MgZrSb2 (space group R-3m) (same cell size and shape as MgZrBi2) was studied in rSCAN, where its density of states N(E) averaged over approximately EF ± 0.2 eV equals 0.293 states/eV per atom and its average vF equals 5.489 10⁵ m/s.
A sheet of FeCoTe2 (+0.75% biaxial strain in its plane) was studied in PBEsol (remark: doubtful), where its density of states N(E) averaged over approximately EF ± 0.2 eV equals 0.640 states/eV per atom, its energy relative to the unstrained structure equals 0.737 meV/atom and its avg. in-plane σ2D (tension > 0) equals 0.452 N/m.
PtNi3SiGe3 (space group Pm) ((001) plane strained biaxially by -3.6%, remaining dimensions unchanged) was studied in PBE, where its density of states N(E) averaged over approximately EF ± 0.2 eV equals 0.328 states/eV per atom.
Within LDA, SrCaTa2O6 (space group I-42m) (+3% biaxial strain in the (110) plane, other dimensions held) is found to have a density of states N(E) averaged over approximately EF ± 0.2 eV of 0.262 states/eV per atom.
EuZn2Ge2 (space group P4/nmm) (+1.5% shear, axes [110] and [001]) was studied in PBE (remark: doubtful), where its density of states N(E) averaged over approximately EF ± 0.2 eV equals 0.481 states/eV per atom and its DOS spin polarization near EF equals 54.05 %.
ordered W0.5Mo0.5O3 (space group P4/mmm) (under 7.5 GPa) was studied in PBE, where its density of states N(E) averaged over approximately EF ± 0.2 eV equals 0.068 states/eV per atom.
Within revPBE, Ag3Co3Sn2 (space group P4mm) is found to have a density of states N(E) averaged over approximately EF ± 0.2 eV of 1.115 states/eV per atom, a DOS spin polarization near EF of -66.75 % and a max. atomic spin moment ms of 1.668 μB.
Within PBE, ordered Zr0.5Ti0.5Ge (space group P-6m2) (P-6m2 symmetry prior to optimization) is found to have a density of states N(E) averaged over approximately EF ± 0.2 eV of 0.230 states/eV per atom and an average vF of 3.706 10⁵ m/s.
Within PBE, cubic antiperovskite Fe3ZnC (under biaxial strain of -0.8% in the (001) plane) is found to have a density of states N(E) averaged over approximately EF ± 0.2 eV of 0.714 states/eV per atom, a DOS spin polarization near EF of -72.68 %, a max. atomic spin moment ms of 1.510 μB, an energy relative to the unstrained structure of 2.193 meV/atom and a half-trace of the in-plane stress tensor (compression negative) of -3.889 GPa.
TiSi2NbC4 (space group P3m1) (-2.4% biaxial strain in the (0001) plane) was studied in PBEsol, where its density of states N(E) averaged over approximately EF ± 0.2 eV equals 0.319 states/eV per atom, its energy relative to the unstrained structure equals 18.80 meV/atom and its half-trace of the in-plane stress tensor (compression negative) equals -10.82 GPa.
platinum dibismuthide (space group P-3m1) was studied in r2SCAN, where its density of states N(E) averaged over approximately EF ± 0.2 eV equals 0.572 states/eV per atom, its average vF equals 8.684 10⁵ m/s and its energy relative to the P31m phase equals 1.370 meV/atom.
Within r2SCAN, Cu3CoSb2 (space group P4mm) (remark: doubtful) is found to have a density of states N(E) averaged over approximately EF ± 0.2 eV of 0.560 states/eV per atom.
Within TPSS, AlVGe2 (space group R3m) (under 10 GPa) (remark: doubtful) is found to have a density of states N(E) averaged over approximately EF ± 0.2 eV of 0.643 states/eV per atom.
AlB2-type yttrium diboride (space group P6/mmm) ((0001) plane strained biaxially by +2.4%, remaining dimensions unchanged) was studied in PBEsol, where its density of states N(E) averaged over approximately EF ± 0.2 eV equals 0.320 states/eV per atom, its average vF equals 6.030 10⁵ m/s, its energy relative to the unstrained structure equals 17.59 meV/atom and its half-trace of the in-plane stress tensor (compression negative) equals 9.547 GPa.
SrCaMn2O5 (space group Pmmm) was studied in r2SCAN+rVV10, where its density of states N(E) averaged over approximately EF ± 0.2 eV equals 0.111 states/eV per atom, its DOS spin polarization near EF equals 46.47 % and its max. atomic spin moment ms equals 3.325 μB.
cobalt monoarsenide (space group Pnma) (under biaxial strain of -1.5% in the (001) plane) was studied in PBE, where its density of states N(E) averaged over approximately EF ± 0.2 eV equals 0.566 states/eV per atom, its DOS spin polarization near EF equals 19.47 %, its max. atomic spin moment ms equals 0.290 μB, its energy relative to the unstrained structure equals 5.175 meV/atom and its half-trace of the in-plane stress tensor (compression negative) equals -4.286 GPa.
Pt3Hg (space group Pm-3m) (-0.8% biaxial strain in the (111) plane) was studied in WC, where its density of states N(E) averaged over approximately EF ± 0.2 eV equals 1.000 states/eV per atom and its average vF equals 3.816 10⁵ m/s.
PbSi4C2Ge3 (space group R3m) (+2.4% biaxial strain in the (0001) plane, other dimensions held) was studied in GFN1-xTB (tight binding), where its density of states N(E) averaged over approximately EF ± 0.2 eV equals 0.216 states/eV per atom.
LiNbBr3 (space group P63/mmc) was studied in PBE (remark: doubtful), where its density of states N(E) averaged over approximately EF ± 0.2 eV equals 0.485 states/eV per atom.
Within PW91, In2HfTaSi2 (space group P-3m1) is found to have a density of states N(E) averaged over approximately EF ± 0.2 eV of 0.471 states/eV per atom.
W2N (space group P-3m1) (on the lattice of Ta2N) was studied in PBEsol, where its density of states N(E) averaged over approximately EF ± 0.2 eV equals 0.793 states/eV per atom and its average vF equals 5.590 10⁵ m/s.
Within PBE, TaRuGe (space group P4/nmm) is found to have a density of states N(E) averaged over approximately EF ± 0.2 eV of 0.478 states/eV per atom.
Within LDA, In4N3As (space group Pmm2) (under 20 GPa) is found to have a density of states N(E) averaged over approximately EF ± 0.2 eV of 0.089 states/eV per atom.
A free-standing 2D crystal of TaWS2Se2 was studied in PBE, where its density of states N(E) averaged over approximately EF ± 0.2 eV equals 0.475 states/eV per atom.